r2SCAN-L gives Ru2Al3 (I4/mmm, no. 139) an electronic DOS in a window of about ±0.2 eV centered on the Fermi energy of 0.259 states/eV per atom. DFT-HSE06 predicts that Co4ZnGa3(110) surface (P4/mmm, no. 123) (d_slab = 10.0 Å) has an electronic DOS in a window of about ±0.2 eV centered on the Fermi energy of 0.348 states/eV per atom. optB86b-vdW gives Ti3Cu2Ga(110) surface (P4/mmm, no. 123) (d_slab = 7.9 Å) an electronic DOS in a window of about ±0.2 eV centered on the Fermi energy of 1.337 states/eV per atom. vdW-DF2 gives Fe5Co2 (R-3m, no. 166) an electronic DOS in a window of about ±0.2 eV centered on the Fermi energy of 0.768 states/eV per atom, a spin polarization near the Fermi level of -3.26 % and a largest on-site spin moment of 2.565 μB. DFT (LDA) predicts that Mg2LaPt2(100) surface (I4/mmm, no. 139) (d_slab = 6.1 Å) (remark: doubtful) has an electronic DOS in a window of about ±0.2 eV centered on the Fermi energy of 0.318 states/eV per atom. HSE12 predicts that Sc3Pt2Ga3(10-10) surface (P-62m, no. 189) (d_slab = 6.1 Å) (remark: doubtful) has an electronic DOS in a window of about ±0.2 eV centered on the Fermi energy of 0.479 states/eV per atom. DFT-PBEsol gives perovskite YVO3(001) surface (Pnma, no. 62) (d_slab = 5.2 Å) an electronic DOS in a window of about ±0.2 eV centered on the Fermi energy of 0.522 states/eV per atom, a spin polarization near the Fermi level of 96.86 % and a largest on-site spin moment of 1.436 μB. SG4 gives Ti4IrRh(101) surface (P4/mmm, no. 123) (d_slab = 11.6 Å) an electronic DOS in a window of about ±0.2 eV centered on the Fermi energy of 0.818 states/eV per atom.